Simulation summary

With r²SCAN, we obtain for La2O2(O2) (space group Immm) (at 300 K) a median heat-carrier speed in the most thermally conductive direction of 2.1 km/s and a median relaxation time of heat-carrying phonons along the highest-κ direction of 7.2 ps. With HSE06, we obtain for the Ga 2p3/2 photoelectron line of Ga7BN8 (space group Cm, #8) a binding energy relative to the valence band maximum of 1112.43 eV.